Simulation summary

Compound  Space group  System  Functional  Remark  Result
La$_{3}$MnGaSe$_{7}$  P6$_{3}$, #173  He$_{\mathrm{i}}^{×}$, 24-atom cell  HSE03  not the ground state  calculated maximum gap around the Fermi energy 2.104 eV; calculated HOMO-LUMO energy gap ΔE$_{HL}$ 2.104 eV; net magnetic moment of the simulation cell (spin only) 10 μ_B; largest local magnetic moment (spin contribution) 4.516 μ_B
double perovskite Cl6Cs2NaSb  -  neutral vacancy on the Cl sublattice (VCl), calculated in a cell of 40 atoms  r²SCAN+D3(BJ)-ATM  doubtful  calculated maximum gap around the Fermi energy 1.404 eV
SrCa2O3  P-3m1  -  DD-PBE0  -  calculated maximum gap around the Fermi energy 5.782 eV; calculated HOMO-LUMO energy gap ΔE$_{HL}$ 5.782 eV
In$_{2}$GaBP$_{4}$  Pm, #6  -  RS-DDH  -  calculated maximum gap around the Fermi energy 0.805 eV; calculated HOMO-LUMO energy gap ΔE$_{HL}$ 0.805 eV
Ga5AlP5As  P1  N substituting for P (site 4 of 5), 1 in 10  HSE06  -  calculated maximum gap around the Fermi energy 0.562 eV; calculated HOMO-LUMO energy gap ΔE$_{HL}$ 0.562 eV
Ta$_{2}$Se$_{9}$  P$\bar{1}$, #2  V$_{\mathrm{Se}}^{×}$ (site 7 of 9), 44-atom cell  HSE06+D3(BJ)  -  calculated maximum gap around the Fermi energy 1.302 eV; calculated HOMO-LUMO energy gap ΔE$_{HL}$ 1.302 eV
AlSeAt  C2/m, #12  Sb$_{\mathrm{Se}}$, 1 in 12  LDA  -  calculated maximum gap around the Fermi energy 1.107 eV; calculated HOMO-LUMO energy gap ΔE$_{HL}$ 0.000 eV
CaInCl3  Cmcm  neutral Cl vacancy (site 2 of 2), 30-atom cell  HSE06  -  calculated maximum gap around the Fermi energy 2.558 eV; calculated HOMO-LUMO energy gap ΔE$_{HL}$ 1.073 eV; net magnetic moment of the simulation cell (spin only) 1 μ_B; largest local magnetic moment (spin contribution) 0.103 μ_B